crystal, symmetry, system, functional, remark, result
MoReS2Se2, P-6m2, +0.75% uniaxial strain along [11-20], rev-vdW-DF2, -, density of states within about 0.2 eV of the Fermi level 0.408 states/eV per atom
ScSbSeTe2, -, 2D form, vdW-DF-cx, doubtful, ionization potential 5.9 eV
Ti2IrPtSi4, Pm, -3% biaxial strain in the (100) plane, SCAN, -, volume 14 Å³ per atom
KCdSb, P4/nmm, +0.75% uniaxial strain along [110], DFT-PBEsol, doubtful, lowest optical phonon at the zone centre (negative if imaginary) 35.27 cm⁻¹